Computed values

PBEsol predicts that rock-salt EuTe has an incompressibility of 39 GPa. In experiments on EuTe (Fm-3m), the bulk modulus is 40 GPa.